DFT-HSE06 predicts that Mg on Ga's site next to a vacancy of N in wurtzite GaN (space group P63mc) (net spin 1 μB at charge +1 and 0 μB at charge 0) (remark: one charge is never the lowest (negative U)) has a mass-weighted displacement ΔQ between charge states +1 and 0 of 3.58 amu^½ Å and a largest shift in atomic position between the relaxed +1 and 0 charge states of 0.26 Å.

DFT-r2SCAN predicts that a substitutional germanium impurity at the zirconium site neighboring a substitutional carbon impurity at the oxygen site in baddeleyite (zirconia) (charge +4, at a 3-fold site of O, C1 symmetry, local vibrational mode: the 3rd highest of 3) (remark: its lab check passed, but had no case like this) has a harm. freq. of 886 cm⁻¹ and a harmonic wavenumber ν̃ with the defect's carbon-12 atom replaced by carbon-13 of 878 cm⁻¹.

DFT-PBEsol gives the band of the Hf-N stretch of N bonded to two C and Hf (mixed with the rock of CH3 bonded to N; symmetric N-C stretch of CH3 bonded to N; one mode per cell) at the reacting site before the step O-H* + (O)2Hf(C5H5)(NMe2)* → (O)3Hf(C5H5)* + HNMe2 (earlier: HfCp(NMe2)3 binds at O-H and loses NMe2 as HNMe2, then the grafted group loses NMe2 as HNMe2 to another O-H) on amorphous SiO2 with 4.1 OH per nm² (1.5 nm² cell) (remark: not checked against measurements; one small patch, and a learned potential made the glass) an infrared intensity I_⊥ (per cell, field perpendicular to the surface plane) of 0.6 km/mol.

DFT-HSE06 gives the sulfur–vacancy pair in cubic diamond (carbon) (charge -1, spin 1/2, about D3d symmetry, nucleus: C with 4 C at 1.54 to 1.55 Å, 5.67 Å from the atom with the most spin, mean of 6 alike) a ¹³C isotropic hyperfine parameter a_iso of 5.32 MHz, a ¹³C anisotropic hyperfine parameter b (A∥ = a + 2b) of 0.49 MHz, an integrated spin magnetization in the atom's Voronoi volume of 0.004 electrons, an integrated s spin density inside the atomic PAW sphere of 0.001 electrons and a p contribution to the site's PAW-sphere spin magnetisation of 0.002 electrons.